DFT results

PBEsol gives D03 triiron silicide an elastic constant C33 of 303 GPa, an elastic constant C44 of 162 GPa and an elastic constant C66 of 162 GPa. In the lab, it shows a C44 of 135.55 GPa (DO3). r²SCAN0 predicts that barium magnesium fluoride (Cmc2_1) has an elastic constant C33 of 105 GPa, an elastic constant C44 of 26.6 GPa and an elastic constant C66 of 34.2 GPa. vdW-DF2 predicts that Bi4Ge3O12 (I-43d) has an elastic constant C33 of 104 GPa, an elastic constant C44 of 36.3 GPa and an elastic constant C66 of 36.3 GPa. Experimentally, it has a C44 of 43.6 GPa (single crystal, 298 K). PBE gives orthorhombic antimony trisulfide an elastic constant C33 of 33.3 GPa, an elastic constant C44 of 22.3 GPa and an elastic constant C66 of 1.1 GPa. PBEsol predicts that zircon-type cerium vanadate has an elastic constant C33 of 302 GPa, an elastic constant C44 of 39.4 GPa and an elastic constant C66 of 12.1 GPa. PBE+D3 predicts that C15 ZrCr2 has an elastic constant C33 of 263 GPa, an elastic constant C44 of 60.7 GPa and an elastic constant C66 of 60.7 GPa. revPBE+D3 predicts that CoF2 (P42/mnm) (remark: D3 may have made this false) has an elastic constant C33 of 175 GPa, an elastic constant C44 of 33.2 GPa and an elastic constant C66 of 79.8 GPa. r2SCAN predicts that fluorite-type strontium chloride (Fm-3m) has an elastic constant C33 of 74.0 GPa, an elastic constant C44 of 9.9 GPa and an elastic constant C66 of 9.9 GPa. Measurements on it find a C44 of 9.72 GPa.